Computed values

rev-vdW-DF2 gives C2 adsorbed on Al-terminated Ni2Al3(10-11) a nearest-neighbour C_ads–Al_surf distance of 1.98 Å and a C–C bond length in the adsorbate of 1.33 Å.
rev-vdW-DF2 gives adsorbed CH3C(C)CH on θ-CuAl2(101) with mixed Al/Cu termination a nearest-neighbour C_ads–Al_surf distance of 1.97 Å, a nearest-neighbour C_ads–Cu_surf distance of 2.16 Å, a maximum C–C bond distance in the adsorbate of 1.51 Å and an adsorbate C–H bond length of 1.10 Å.
r2SCAN+rVV10 gives CF2 adsorbed on AlN(0001), with three F for every four top Al atoms (coverage 1.00 per nm², intact) (remark: the slab has an unscreened polarization field; at best metastable, as a reacted form is lower in r2SCAN+rVV10; a bond of the surface opens) a shortest interfacial C-Al bond, adsorbate C to substrate Al of 2.14 Å and a largest change in C-F bond length on adsorption of -0.044 Å.